Relaxed structures from a DFT study of Mo on Si's site at the C core of the Frank partial of vacancy type in SiC (P63mc)

They can include metastable forms and reference structures, such as a clean host or a free molecule. Learned potentials proposed many of the starting structures, and made any amorphous part.

The defect in the dipole's cell (C360MoSi359, charge -2), relaxed in r2SCAN:
720
Lattice="15.9459 -19.0004 0.0069 16.0182 19.0004 0.1043 0 0 12.3107" pbc="T T T"
Si 21.264 -10.877 0.048
C 15.936 -9.071 0.032
Si 19.473 -8.429 0.046
C 14.195 -6.485 0.04
C 21.251 -8.992 0.052
Si 24.798 -8.031 0.066
C 19.479 -6.544 0.058
Si 15.982 -5.927 0.053
Si 21.236 -5.858 0.064
C 16.03 -4.058 0.075
C 21.251 -3.998 0.073
C 10.709 -3.7 0.052
Si 17.798 -3.433 0.077
Si 12.557 -3.336 0.072
C 17.875 -1.564 0.095
C 12.739 -1.516 0.12
Si 11.05 -0.862 0.137
Si 16.141 -0.933 0.106
Si 21.353 -0.898 0.089
C 16.119 0.93 0.121
C 21.239 0.919 0.114
Si 19.527 1.543 0.108
Si 14.393 1.551 0.14
C 9.012 2.901 0.09
C 14.291 3.412 0.117
C 19.489 3.418 0.099
Si 10.756 3.764 0.111
Si 21.259 3.966 0.094
Si 16.035 4.055 0.106
C 10.698 5.617 0.092
Si 7.121 5.761 0.061
C 21.279 5.839 0.088
C 16.011 5.93 0.094
Si 12.465 6.383 0.093
Si 17.776 6.564 0.09
C 7.128 7.664 0.061
C 12.47 8.259 0.083
Si 10.662 8.691 0.077
Si 15.993 9.076 0.081
C 10.663 10.569 0.067
C 11.146 0.93 0.164
Si 9.357 1.087 0.215
C 4.483 -0.419 1.405
C 16.789 -16.754 1.508
C 18.623 -14.2 1.543
C 13.24 -14.034 1.529
Si 15.033 -13.488 1.537
C 9.733 -11.098 1.533
Si 13.287 -10.821 1.548
C 7.944 -8.39 1.515
Si 11.512 -8.145 1.545
C 6.161 -5.68 1.496
Si 7.964 -5.22 1.488
C 7.982 -3.293 1.456
C 2.614 -2.925 1.479
Si 4.442 -2.319 1.454
Si 0.788 0.318 1.471
Mo 6.752 0.303 1.46
Si 2.669 2.873 1.505
Si 20.406 -13.509 1.565
C 15.045 -11.567 1.554
C 20.403 -11.581 1.58
Si 18.608 -10.992 1.57
C 18.598 -9.093 1.58
C 13.266 -8.926 1.558
C 23.924 -8.742 1.604
Si 16.829 -8.453 1.575
Si 22.118 -8.299 1.595
C 16.843 -6.565 1.59
C 22.117 -6.435 1.602
C 11.517 -6.26 1.556
Si 18.61 -5.932 1.598
Si 13.338 -5.829 1.58
Si 23.865 -5.7 1.605
C 18.645 -4.063 1.613
C 13.396 -3.98 1.612
C 23.842 -3.887 1.608
Si 15.185 -3.415 1.617
Si 20.399 -3.397 1.614
Si 9.808 -2.979 1.58
Si 25.486 -2.952 1.608
C 29.108 -2.934 1.605
C 15.283 -1.553 1.648
C 20.488 -1.544 1.627
Si 24.219 -1.067 1.605
Si 18.735 -0.932 1.634
C 30.898 -0.307 1.596
C 25.292 0.466 1.587
Si 27.188 0.526 1.601
C 18.675 0.928 1.648
C 6.382 2.409 1.562
C 27.377 2.524 1.615
Si 29.188 3.024 1.618
C 22.099 3.349 1.633
Si 8.072 3.365 1.626
C 16.892 3.439 1.646
Si 23.886 3.782 1.617
Si 18.647 4.048 1.638
C 8.044 5.251 1.611
C 23.938 5.642 1.621
C 13.372 5.843 1.636
C 18.642 5.927 1.63
Si 25.757 5.997 1.629
Si 9.787 6.114 1.628
Si 15.129 6.535 1.632
Si 20.422 6.493 1.626
C 9.801 7.992 1.618
Si 7.984 8.383 1.603
C 15.122 8.422 1.622
C 20.418 8.382 1.62
Si 23.994 8.715 1.624
Si 13.33 8.945 1.621
Si 18.656 9.066 1.619
C 13.317 10.843 1.611
C 18.637 10.965 1.609
Si 11.508 11.308 1.607
Si 22.201 11.407 1.613
Si 16.854 11.626 1.61
C 11.492 13.22 1.602
C 16.832 13.545 1.602
Si 13.212 14.094 1.602
Si 18.627 14.161 1.598
Si 14.967 16.755 1.593
C 9.988 -1.13 1.67
Si 13.56 -0.913 1.669
C 8.918 0.039 1.701
C 13.568 0.928 1.694
Si 11.831 1.507 1.731
Si 22.194 1.48 1.658
Si 16.952 1.561 1.657
C 11.676 3.323 1.667
Si 13.411 3.991 1.655
C 14.047 -16.692 3.049
C 8.828 -5.951 3.038
Si 5.283 -4.984 3.032
C 5.29 -3.065 3.012
Si 7.113 -2.602 3.005
C 6.826 -0.7 2.997
C 1.704 -0.332 3.003
Si 3.555 0.281 2.958
C 3.591 2.234 3.035
Si 15.873 -16.101 3.05
C 15.918 -14.172 3.073
Si 17.713 -13.556 3.083
Si 12.384 -13.298 3.07
C 17.72 -11.634 3.103
C 12.388 -11.38 3.084
Si 15.943 -10.967 3.097
Si 21.263 -10.877 3.127
Si 10.637 -10.572 3.074
C 15.935 -9.071 3.109
C 21.252 -8.992 3.13
C 10.6 -8.676 3.078
Si 14.178 -8.364 3.101
Si 19.473 -8.429 3.124
Si 24.798 -8.032 3.145
Si 8.845 -7.855 3.054
C 14.195 -6.485 3.117
C 19.48 -6.544 3.135
C 24.799 -6.165 3.144
Si 15.982 -5.926 3.13
Si 21.236 -5.858 3.141
Si 10.654 -5.563 3.089
Si 26.517 -5.251 3.147
C 10.696 -3.689 3.119
Si 12.543 -3.331 3.149
Si 22.992 -3.304 3.147
C 26.489 -3.328 3.147
Si 28.156 -2.323 3.144
C 23.152 -1.419 3.148
C 28.079 -0.271 3.14
Si 29.958 0.351 3.139
Si 24.455 1.261 3.119
Si 5.392 2.951 3.08
C 5.377 4.901 3.108
Si 7.118 5.761 3.145
C 7.127 7.663 3.142
C 10.663 10.568 3.147
Si 14.171 11.554 3.149
C 14.142 13.492 3.143
C 19.506 13.479 3.14
Si 15.921 14.183 3.14
C 15.895 16.11 3.133
Si 17.715 16.74 3.118
C 16.03 -4.058 3.152
C 21.252 -3.999 3.151
Si 17.797 -3.433 3.154
C 17.871 -1.564 3.173
C 12.678 -1.505 3.205
Si 10.964 -0.867 3.243
Si 16.136 -0.932 3.185
Si 21.354 -0.898 3.167
C 16.113 0.932 3.2
C 21.241 0.919 3.191
Si 19.529 1.544 3.186
Si 14.384 1.551 3.223
C 8.977 2.867 3.183
C 24.713 3.1 3.151
Si 26.544 3.318 3.157
C 14.29 3.411 3.196
C 19.49 3.419 3.177
Si 10.729 3.745 3.2
Si 21.259 3.966 3.172
Si 16.033 4.055 3.184
C 26.61 5.251 3.167
C 10.688 5.606 3.173
C 21.279 5.839 3.166
C 16.01 5.929 3.172
Si 23.08 6.315 3.161
Si 12.459 6.377 3.173
Si 17.775 6.564 3.168
C 23.077 8.197 3.162
C 12.468 8.255 3.162
C 17.767 8.458 3.16
Si 10.661 8.69 3.157
Si 21.322 8.943 3.159
Si 15.992 9.074 3.16
C 21.3 10.837 3.152
C 15.971 10.976 3.151
Si 19.528 11.568 3.15
C 10.995 0.92 3.283
Si 9.141 0.993 3.329
C 7.981 -3.351 4.536
Si 4.414 -2.33 4.545
C 4.378 -0.37 4.532
Si 6.157 0.243 4.469
C 16.783 -16.755 4.586
C 18.618 -14.198 4.621
C 13.24 -14.035 4.607
Si 15.033 -13.488 4.614
Si 20.399 -13.501 4.647
C 15.045 -11.567 4.632
C 9.734 -11.099 4.611
Si 18.606 -10.99 4.648
Si 13.287 -10.821 4.625
C 13.265 -8.926 4.635
C 7.944 -8.393 4.593
Si 11.512 -8.145 4.62
C 11.516 -6.259 4.629
C 6.153 -5.693 4.574
Si 7.96 -5.251 4.569
C 2.601 -2.919 4.561
Si 0.775 0.318 4.554
C 6.307 2.288 4.604
Si 2.659 2.874 4.581
C 20.399 -11.577 4.662
C 18.597 -9.092 4.658
C 23.924 -8.743 4.682
Si 16.829 -8.453 4.652
Si 22.118 -8.299 4.673
C 16.843 -6.565 4.667
C 22.117 -6.435 4.679
Si 18.611 -5.932 4.675
Si 13.337 -5.829 4.655
Si 23.865 -5.701 4.683
C 18.646 -4.063 4.69
C 13.393 -3.979 4.684
C 23.842 -3.887 4.686
Si 15.181 -3.414 4.692
Si 20.399 -3.397 4.691
Si 9.804 -3.017 4.668
Si 25.487 -2.953 4.686
C 29.107 -2.935 4.684
C 15.269 -1.551 4.72
C 20.488 -1.544 4.704
Si 24.22 -1.067 4.683
Si 13.542 -0.913 4.742
Si 18.735 -0.931 4.71
C 30.893 -0.309 4.676
C 25.293 0.466 4.664
Si 27.188 0.526 4.679
C 18.675 0.929 4.724
Si 22.196 1.48 4.735
Si 16.953 1.562 4.732
C 27.377 2.523 4.693
Si 29.188 3.024 4.696
Si 8.026 3.301 4.702
C 11.671 3.321 4.743
C 22.099 3.349 4.71
C 16.893 3.44 4.722
Si 23.886 3.782 4.694
Si 13.407 3.989 4.731
Si 18.647 4.048 4.715
C 8.024 5.217 4.691
C 23.938 5.642 4.699
C 13.369 5.841 4.714
C 18.642 5.928 4.708
Si 25.757 5.996 4.707
Si 9.775 6.1 4.706
Si 15.127 6.535 4.71
Si 20.422 6.493 4.704
C 9.797 7.984 4.696
Si 7.982 8.382 4.682
C 15.122 8.421 4.701
C 20.418 8.381 4.699
Si 23.994 8.713 4.702
Si 13.329 8.944 4.699
Si 18.656 9.065 4.699
C 13.316 10.842 4.69
C 18.636 10.964 4.693
Si 11.508 11.308 4.685
Si 22.196 11.399 4.692
Si 16.853 11.625 4.69
C 11.492 13.22 4.68
C 16.83 13.545 4.682
Si 13.211 14.093 4.681
Si 18.623 14.158 4.677
Si 14.963 16.753 4.672
C 9.923 -1.183 4.816
C 13.54 0.929 4.761
Si 11.794 1.504 4.808
C 8.716 -0.081 5.027
C 7.25 -0.554 5.728
Si 7.161 -2.517 6.019
C 14.046 -16.692 6.129
Si 15.871 -16.101 6.131
Si 12.384 -13.298 6.148
Si 8.846 -7.86 6.133
C 8.831 -5.961 6.116
Si 5.304 -4.961 6.108
C 5.33 -3.014 6.082
C 1.683 -0.33 6.097
Si 3.501 0.301 6.074
C 3.569 2.238 6.123
Si 5.381 2.922 6.146
C 15.917 -14.172 6.151
Si 17.711 -13.555 6.162
C 17.718 -11.635 6.182
C 12.389 -11.38 6.161
Si 15.943 -10.968 6.175
Si 21.264 -10.878 6.206
Si 10.638 -10.573 6.152
C 15.935 -9.071 6.186
C 21.252 -8.993 6.208
C 10.602 -8.678 6.155
Si 14.178 -8.364 6.178
Si 19.473 -8.43 6.202
Si 24.798 -8.032 6.223
C 14.195 -6.486 6.192
C 19.48 -6.545 6.213
C 24.799 -6.165 6.222
Si 15.982 -5.927 6.206
Si 21.236 -5.858 6.219
Si 10.658 -5.575 6.17
Si 26.517 -5.251 6.226
C 16.03 -4.058 6.226
C 21.252 -3.999 6.228
C 10.704 -3.709 6.202
Si 17.797 -3.433 6.23
Si 12.546 -3.336 6.226
Si 22.992 -3.304 6.225
C 26.489 -3.328 6.225
Si 28.155 -2.323 6.223
C 17.87 -1.563 6.246
C 23.153 -1.419 6.225
Si 21.355 -0.898 6.243
C 28.078 -0.271 6.219
Si 29.956 0.352 6.22
Si 24.456 1.261 6.196
C 24.713 3.1 6.229
Si 26.544 3.318 6.235
Si 21.26 3.966 6.249
C 5.376 4.881 6.177
C 26.61 5.251 6.245
C 10.685 5.606 6.25
Si 7.115 5.75 6.221
C 21.28 5.839 6.244
C 16.01 5.929 6.249
Si 23.08 6.315 6.239
Si 12.458 6.377 6.25
Si 17.775 6.564 6.246
C 7.126 7.657 6.218
C 23.078 8.197 6.24
C 12.467 8.255 6.24
C 17.767 8.458 6.239
Si 10.659 8.687 6.234
Si 21.322 8.942 6.238
Si 15.992 9.075 6.238
C 10.662 10.566 6.224
C 21.3 10.836 6.233
C 15.971 10.977 6.231
Si 14.171 11.554 6.228
Si 19.535 11.575 6.228
C 14.142 13.492 6.221
C 19.52 13.497 6.217
Si 15.92 14.184 6.22
C 15.892 16.111 6.214
Si 17.708 16.744 6.205
C 12.683 -1.51 6.284
Si 10.97 -0.874 6.328
Si 16.135 -0.932 6.256
C 16.109 0.932 6.269
C 21.243 0.919 6.268
Si 19.531 1.544 6.261
Si 14.378 1.551 6.289
C 8.976 2.862 6.258
C 14.29 3.411 6.269
C 19.491 3.419 6.253
Si 10.727 3.747 6.273
Si 16.034 4.055 6.26
C 11.018 0.915 6.374
Si 9.196 1.014 6.476
Si 6.345 0.239 7.423
C 6.163 -5.681 7.65
Si 7.968 -5.232 7.636
C 7.997 -3.324 7.584
C 2.622 -2.906 7.636
Si 4.449 -2.309 7.613
C 4.482 -0.356 7.553
Si 0.772 0.32 7.642
C 16.78 -16.753 7.669
C 18.617 -14.198 7.701
C 13.239 -14.034 7.685
Si 15.033 -13.488 7.693
Si 20.403 -13.512 7.723
C 15.045 -11.567 7.71
C 20.401 -11.584 7.738
C 9.734 -11.099 7.688
Si 18.607 -10.993 7.726
Si 13.287 -10.822 7.703
C 18.598 -9.094 7.736
C 13.267 -8.928 7.712
Si 16.829 -8.454 7.73
C 7.944 -8.393 7.671
Si 11.514 -8.149 7.699
C 16.843 -6.566 7.744
C 11.52 -6.266 7.708
Si 13.34 -5.832 7.732
Si 9.819 -3.016 7.747
C 25.292 0.466 7.742
C 6.343 2.291 7.663
Si 2.655 2.879 7.667
C 23.924 -8.744 7.759
Si 22.118 -8.299 7.751
C 22.117 -6.435 7.757
Si 18.61 -5.932 7.752
Si 23.864 -5.7 7.761
C 18.646 -4.063 7.766
C 13.399 -3.983 7.76
C 23.841 -3.887 7.764
Si 15.186 -3.416 7.768
Si 20.399 -3.397 7.768
Si 25.486 -2.952 7.764
C 29.107 -2.934 7.763
C 15.281 -1.553 7.794
C 20.489 -1.544 7.78
Si 24.219 -1.067 7.761
Si 13.558 -0.914 7.815
Si 18.736 -0.932 7.785
C 30.891 -0.307 7.76
Si 27.187 0.527 7.758
C 13.562 0.928 7.836
C 18.677 0.928 7.797
Si 22.195 1.48 7.813
Si 16.956 1.561 7.802
C 27.377 2.524 7.772
Si 29.188 3.024 7.775
Si 8.035 3.308 7.778
C 11.677 3.323 7.814
C 22.099 3.349 7.788
C 16.894 3.439 7.797
Si 23.886 3.782 7.772
Si 13.411 3.992 7.805
Si 18.648 4.048 7.792
C 8.028 5.22 7.768
C 23.938 5.642 7.777
C 13.371 5.843 7.79
C 18.642 5.928 7.785
Si 25.757 5.996 7.785
Si 9.776 6.102 7.783
Si 15.128 6.536 7.787
Si 20.423 6.493 7.782
C 9.797 7.985 7.773
Si 7.982 8.381 7.758
C 15.122 8.422 7.779
C 20.418 8.382 7.778
Si 23.994 8.713 7.78
Si 13.329 8.945 7.776
Si 18.658 9.069 7.776
C 13.317 10.843 7.767
C 18.64 10.97 7.769
Si 11.508 11.308 7.762
Si 22.201 11.405 7.769
Si 16.856 11.63 7.767
C 11.492 13.22 7.758
C 16.838 13.552 7.759
Si 13.212 14.094 7.759
Si 18.634 14.169 7.754
Si 14.964 16.755 7.754
C 9.958 -1.184 7.902
Si 11.825 1.507 7.881
C 8.77 -0.081 8.145
C 7.303 -0.568 8.764
Si 7.186 -2.512 9.08
Si 3.573 0.303 9.132
C 14.047 -16.691 9.208
Si 15.872 -16.099 9.212
C 15.917 -14.171 9.231
Si 17.713 -13.556 9.243
Si 12.384 -13.298 9.226
C 12.388 -11.38 9.239
Si 10.638 -10.572 9.23
C 10.602 -8.677 9.234
Si 8.847 -7.855 9.208
C 8.835 -5.954 9.188
Si 10.663 -5.575 9.246
Si 5.313 -4.951 9.184
C 5.35 -3.005 9.154
C 1.724 -0.325 9.163
C 3.591 2.237 9.196
Si 5.405 2.91 9.215
C 17.719 -11.635 9.26
Si 15.943 -10.968 9.253
Si 21.264 -10.878 9.282
C 15.936 -9.072 9.264
C 21.252 -8.993 9.285
Si 14.178 -8.365 9.257
Si 19.473 -8.43 9.279
Si 24.798 -8.032 9.3
C 14.195 -6.487 9.271
C 19.479 -6.545 9.291
C 24.798 -6.165 9.3
Si 15.982 -5.927 9.284
Si 21.236 -5.858 9.296
Si 26.517 -5.25 9.303
C 16.031 -4.059 9.304
C 21.251 -3.998 9.306
C 10.717 -3.712 9.277
Si 17.799 -3.434 9.307
Si 12.557 -3.337 9.302
Si 22.991 -3.304 9.302
C 26.489 -3.327 9.303
Si 28.155 -2.322 9.301
C 17.877 -1.565 9.322
C 23.152 -1.419 9.303
Si 16.145 -0.933 9.331
Si 21.353 -0.899 9.321
C 28.078 -0.27 9.298
Si 29.956 0.352 9.3
C 16.127 0.93 9.342
C 21.24 0.919 9.346
Si 24.455 1.261 9.274
Si 19.528 1.543 9.339
C 8.992 2.863 9.334
C 24.712 3.1 9.307
Si 26.544 3.318 9.313
C 14.297 3.413 9.343
C 19.489 3.418 9.331
Si 10.739 3.751 9.347
Si 21.259 3.966 9.327
Si 16.038 4.056 9.336
C 5.385 4.875 9.252
C 26.609 5.251 9.323
C 10.689 5.609 9.326
Si 7.117 5.755 9.295
C 21.28 5.839 9.322
C 16.012 5.931 9.326
Si 23.08 6.316 9.317
Si 12.461 6.379 9.327
Si 17.777 6.566 9.323
C 7.127 7.66 9.295
C 23.078 8.198 9.319
C 12.468 8.256 9.317
C 17.768 8.46 9.316
Si 10.66 8.689 9.311
Si 21.323 8.945 9.315
Si 15.994 9.077 9.315
C 10.662 10.567 9.301
C 21.303 10.84 9.309
C 15.973 10.98 9.307
Si 14.173 11.556 9.305
Si 19.538 11.581 9.306
C 14.145 13.495 9.298
C 19.528 13.503 9.294
Si 15.926 14.188 9.297
C 15.903 16.116 9.29
Si 17.726 16.75 9.281
C 12.715 -1.513 9.357
Si 11.014 -0.868 9.395
C 11.061 0.923 9.444
Si 14.404 1.553 9.358
Si 9.243 1.017 9.561
Si 6.377 0.233 10.519
C 4.518 -0.36 10.63
C 16.791 -16.753 10.745
C 7.946 -8.388 10.749
C 6.167 -5.678 10.727
Si 7.974 -5.228 10.711
C 8.014 -3.325 10.658
C 2.633 -2.903 10.713
Si 4.465 -2.308 10.689
Si 0.794 0.321 10.714
C 6.366 2.292 10.749
Si 2.672 2.872 10.746
C 18.623 -14.201 10.778
C 13.239 -14.034 10.763
Si 15.033 -13.488 10.771
Si 20.407 -13.514 10.797
C 15.045 -11.567 10.788
C 20.403 -11.584 10.814
C 9.734 -11.098 10.766
Si 18.608 -10.993 10.803
Si 13.287 -10.821 10.781
C 18.598 -9.094 10.814
C 13.267 -8.926 10.791
C 23.924 -8.742 10.836
Si 16.829 -8.454 10.808
Si 22.118 -8.298 10.828
Si 11.513 -8.147 10.778
C 16.843 -6.565 10.822
C 22.116 -6.435 10.835
C 11.519 -6.263 10.789
Si 18.61 -5.932 10.831
Si 13.34 -5.832 10.812
Si 23.864 -5.7 10.838
C 18.645 -4.063 10.845
C 13.401 -3.984 10.84
C 23.841 -3.887 10.841
Si 15.189 -3.417 10.847
Si 20.399 -3.397 10.847
Si 9.836 -3.012 10.815
Si 25.486 -2.952 10.842
C 29.11 -2.933 10.839
Si 24.219 -1.066 10.838
C 30.902 -0.306 10.832
C 25.291 0.466 10.82
Si 27.187 0.526 10.835
C 27.376 2.524 10.849
Si 8.048 3.326 10.848
Si 23.886 3.782 10.85
C 8.031 5.23 10.842
Si 7.983 8.383 10.835
C 13.317 10.844 10.844
C 18.641 10.971 10.845
Si 11.509 11.309 10.839
Si 22.203 11.41 10.846
Si 16.858 11.631 10.844
C 11.493 13.221 10.835
C 16.841 13.554 10.836
Si 13.213 14.095 10.836
Si 18.639 14.172 10.832
Si 14.969 16.757 10.829
C 15.297 -1.556 10.871
C 20.488 -1.544 10.859
Si 13.581 -0.914 10.888
Si 18.735 -0.932 10.865
C 13.604 0.928 10.903
C 18.675 0.928 10.879
Si 11.885 1.522 10.932
Si 22.193 1.48 10.891
Si 16.954 1.56 10.885
Si 29.187 3.025 10.853
C 11.693 3.334 10.887
C 22.098 3.349 10.866
C 16.892 3.439 10.877
Si 13.422 3.998 10.882
Si 18.647 4.048 10.87
C 23.938 5.642 10.855
C 13.377 5.848 10.867
C 18.642 5.928 10.863
Si 25.757 5.997 10.862
Si 9.781 6.106 10.859
Si 15.132 6.538 10.864
Si 20.423 6.494 10.86
C 9.798 7.988 10.851
C 15.124 8.424 10.855
C 20.418 8.383 10.854
Si 23.995 8.716 10.858
Si 13.331 8.946 10.853
Si 18.658 9.07 10.853
C 10.015 -1.184 10.951
C 8.839 -0.095 11.175
C 7.421 -0.583 11.809
C 5.354 -3.007 12.23
Si 7.193 -2.51 12.154
C 1.728 -0.327 12.237
Si 3.608 0.282 12.22
C 14.049 -16.691 12.283
Si 15.875 -16.1 12.286
C 15.919 -14.171 12.306
Si 17.715 -13.556 12.318
Si 12.384 -13.297 12.304
C 17.72 -11.635 12.337
C 12.388 -11.379 12.317
Si 15.943 -10.968 12.33
Si 10.637 -10.571 12.308
C 10.6 -8.674 12.312
Si 14.178 -8.364 12.335
Si 8.846 -7.85 12.288
C 8.83 -5.943 12.272
Si 10.66 -5.567 12.328
Si 5.314 -4.949 12.26
C 3.607 2.23 12.278
Si 5.416 2.912 12.298
C 5.388 4.882 12.329
C 24.799 -6.165 12.377
Si 26.517 -5.25 12.38
Si 22.991 -3.304 12.38
C 26.489 -3.327 12.38
Si 28.157 -2.322 12.377
C 23.151 -1.419 12.381
C 28.08 -0.27 12.373
Si 29.96 0.352 12.373
Si 24.454 1.261 12.352
C 24.712 3.1 12.385
Si 26.543 3.318 12.39
C 26.609 5.252 12.401
Si 23.08 6.316 12.394
C 23.078 8.199 12.395
C 17.768 8.458 12.392
Si 21.323 8.945 12.392
C 21.304 10.84 12.385
C 15.972 10.978 12.383
Si 14.173 11.555 12.382
Si 19.538 11.58 12.383
C 14.144 13.494 12.375
C 19.528 13.502 12.373
Si 15.924 14.187 12.373
C 15.902 16.114 12.365
Si 17.727 16.748 12.357
